DFT results

r2SCAN+U predicts that AlTi2O5 in Cmc21 has a lowest zone-center optical phonon frequency of 142 cm-1. perturbation theory (r2SCAN) gives Cu2GaAlTe4 (copper gallium aluminum telluride) in I-4 an optical dielectric constant (AMSET input) of 10.0. HSE predicts that KGe2N3 in Cmc21 has a volume per atom of 13.0 Å³ per atom. Meep, on r2SCAN gives Pd5AlSb in P4/mmm an extinction ratio of the wire-grid polariser at a wavelength of 365 nm of 22.3 dB and a WGP transmittance at 365 nm of 66 %. r²SCAN predicts that Bi6O8S in R-3 has a ρ of 8.37 g/cm³, a formation energy with respect to competing phases of 26 meV per atom and a cohesion energy of 3.80 eV/atom. rev-vdW-DF2 predicts that Sn2Te3 in R-3 has a ρ of 5.44 g/cm³ and a formation energy with respect to competing phases of 191 meV per atom. r2SCAN, with independent particles predicts that Pd13Ge2 (palladium germanide) in P-1 has a 248 nm k value of the film of 1.85 and a thin-film refractive index (n) at λ = 248 nm of 1.53. r2SCAN+rVV10 gives Sc2InS (scandium indium sulfide) in P63/mmc a width of the photon-energy interval showing hyperbolic behaviour of 0.00 eV, a C* (CIE L*C*h) of 10, a CIELAB lightness of 80, an a* value of -4, a b* value of 9 and a lowest plasma energy Ep over electric-field directions of 2.38 eV. r2SCAN+rVV10 gives the (201) face of La4BiTe7 (lanthanum bismuth telluride) in P-42m a surface energy of 0.60 J/m2. HSEsol gives ordered Mg0.2Zn0.8Te in P3m1 an enthalpy of formation of -0.66 eV/atom. HSE gives AgZnGaS3 (silver zinc gallium sulfide) in C2221 a calculated Eg of 2.44 eV. r²SCAN gives CrYTeO6 in P-31c a bulk modulus K of 162 GPa.